Formula; Space group; Theory; Remark; Alloy formation enthalpy from the P63mc parent compounds BP and BAs [meV per atom]
B2AsP; Pmc21, no. 26; HSE06; doubtful: it includes the strain energy of another functional's geometry; 8.715